Simulation summary

Cs2NpO2Cl4 [C2/m]
functional: r2SCAN+rVV10
nearest neighbours (Np–O): 1.76 Å
nearest neighbours (Np–Cl): 2.65 Å
nearest neighbours (Cs–O): 3.21 Å

Y₂NiSi₃ [Fmmm]
functional: DFT-r2SCAN
mean interband ε2 from 800 to 2500 nm: 18

Dy5Au2Sb [I4/mcm]
functional: DFT-r2SCAN
energy of formation: -0.9 eV/atom

C₁₈H₂₂N₄O₆ [P1̄]
functional: r2SCAN+rVV10
mean Bader basin volume (C): 8.5 Å³
mean Bader basin volume (H): 5.1 Å³
mean Bader basin volume (O): 17.3 Å³
mean Bader basin volume (N): 15.1 Å³

KLiAgF₆ [C2]
functional: DFT-r2SCAN
hole mass (at 3° from a): 9.5 m_e
hole mass (along b): 33 m_e

Mg₂Ni₂Zn [Immm]
functional: DFT-r2SCAN
mean Bader basin volume (Mg): 6.2 Å³
mean Bader basin volume (Ni): 21.9 Å³
mean Bader basin volume (Zn): 18.0 Å³

RuRh₂Pd [R3̄m]
functional: DFT-r2SCAN
volume: 14 Å³/atom

MnGeOTe [P2₁/m]
functional: DFT-r2SCAN
mean electron mass: 0.63 m_e

Ca₂ZnFeSi₄O₁₂ [C2]
functional: r2SCAN+U shifted to the HSE06 gap
refractive index at long wavelengths: 1.73
electronic permittivity: 3.01
refractive index at 589 nm: 1.75
birefringence at long wavelengths: 0.032
birefringence at 589 nm: 0.033
Abbe number: 58

AgAl₂ [P3̄m1]
functional: DFT-r2SCAN
absorption of a small sphere in water (400 to 700 nm): 7.1 μm²/μm³
absorption of a small sphere in water (700 to 1350 nm): 1.9 μm²/μm³

MgZnSe₂ [R3m]
functional: GW (G0W0@r2SCAN)
calculated least direct gap: 3.35 eV
quasiparticle weight at valence top: 0.78
quasiparticle weight at conduction bottom: 0.81
calculated band gap with spin-orbit coupling: 3.24 eV
calculated least direct gap with spin-orbit coupling: 3.24 eV

NaTlCl₂ [R3̄m]
functional: r2SCAN+rVV10 shifted to the HSE06 gap
onset of direct absorption at 1 per μm: 4.62 eV
calculated onset above band gap: 0.80 eV
onset of direct absorption at 10 per μm: 4.69 eV
direct absorption at 589 nm: 0.00 per μm
efficiency of an ideal solar cell 0.5 μm thick by direct absorption: 0.0 %

La5AuSe8 [I-4]
functional: r2SCAN+rVV10
mean Bader basin volume (La): 21.3 Å³
mean Bader basin volume (Au): 24.2 Å³
mean Bader basin volume (Se): 29.6 Å³

Fe2NiAl [P4/mmm]
functional: DFT-r2SCAN
calculated band gap: 0.0 eV

TlTaV₂O₈ [Pnma]
functional: DFT-r2SCAN
electrons per atom (filled shells, Tl 6s): 1.9
band centre from the valence band top (filled shells, Tl 6s): -1.82 eV
electrons per atom (filled shells, Tl 6p): 0.4
band centre from the valence band top (filled shells, Tl 6p): -2.25 eV
electrons per atom (filled shells, Ta 5d): 2.3
band centre from the valence band top (filled shells, Ta 5d): -3.76 eV

Sr₂Rh₄InGe₃ [P4̄m2]
functional: DFT-r2SCAN
bulk modulus: 113 GPa

CsAuNpTe₃ [Cmcm]
functional: r2SCAN+rVV10
volume: 35 Å³/atom

Y₆Au₂N [P2₁/c]
functional: DFT-r2SCAN
mean Bader basin volume (Y): 18.9 Å³
mean Bader basin volume (Au): 42.9 Å³
mean Bader basin volume (N): 16.3 Å³

BaPt(CN)₄·4H₂O [C2/c]
functional: DFT-HSE06
calculated least direct gap: 2.02 eV
calculated band gap with spin-orbit coupling: 1.89 eV
calculated least direct gap with spin-orbit coupling: 1.89 eV

Ti3Pt4Sb4 [I-42m], 121Sb Mössbauer spectrum
functional: DFT-r2SCAN
mean isomer shift against InSb: 1.86 mm/s

Y₃Co₂Al₅ [P4/mbm]
functional: DFT-r2SCAN
energy of formation: -0.5 eV/atom

CuZn₁₃ [C2/m]
functional: DFT-r2SCAN
elastic constant (C46): 3.1 GPa

YNi₂In₃ [Cmcm]
functional: DFT-r2SCAN
absorption of a small sphere in water (400 to 700 nm): 15 μm²/μm³
absorption of a small sphere in water (700 to 1350 nm): 4.6 μm²/μm³

LaYIrO₆ [P3̄1c]
functional: r2SCAN shifted to the HSE06 gap
refractive index at long wavelengths: 2.38
electronic permittivity: 5.65
refractive index at 589 nm: 2.91
birefringence at long wavelengths: 0.067
birefringence at 589 nm: 0.109
onset of direct absorption at 1 per μm: 2.12 eV

Y2GaAlC [P4/mmm]
functional: DFT-r2SCAN
mean Bader basin volume (Y): 16.1 Å³
mean Bader basin volume (Ga): 32.2 Å³
mean Bader basin volume (Al): 12.0 Å³
mean Bader basin volume (C): 20.2 Å³

Sc₂PdAgGa₄ [Amm2]
functional: DFT-r2SCAN
interband ε2 (0.5 eV): 41
interband ε2 (0.75 eV): 38
interband ε2 (1 eV): 37
interband ε2 (1.25 eV): 30
interband ε2 (1.5 eV): 29
interband ε2 (2 eV): 22

SnWO₄ [P2₁/c]
functional: DFT-r2SCAN
electrons per atom (filled shells, O 2p): 4.8
band centre from the valence band top (filled shells, O 2p): -3.70 eV

BaSrSn [F4̄3m]
functional: DFT-r2SCAN
shear modulus: 13.2 GPa
Young's modulus: 33.5 GPa
Poisson ratio: 0.27
density: 4.09 g/cm³
hydrostatic bulk modulus: 23.9 GPa
universal anisotropy index: 0.44

NdMgCu4 [F-43m]
functional: DFT-r2SCAN
unscreened plasma energy of free electrons: 4.39 eV
lowest plasmon: 12.47 eV
plasmonic quality −ε1/ε2 at 633 nm: 0.57
sunlight absorbed by an opaque piece: 36 %
daylight through a 10 nm film: 29 %
mean interband ε2 from 800 to 2500 nm: 49

PdAu₈Al₂ [C2/m]
functional: DFT-r2SCAN
reflectance (450 nm): 54 %
reflectance (550 nm): 64 %
reflectance (633 nm): 70 %
reflectance (650 nm): 71 %

Sc₃Ir₂Cu [P4/mmm]
functional: DFT-r2SCAN
mean Bader charge (Sc): 1.60 e
mean Bader charge (Ir): -1.77 e
mean Bader charge (Cu): -1.24 e

LaSc₃S₆ [P2₁/m]
functional: DFT-r2SCAN
mean Bader basin volume (La): 19.8 Å³
mean Bader basin volume (Sc): 10.3 Å³
mean Bader basin volume (S): 26.9 Å³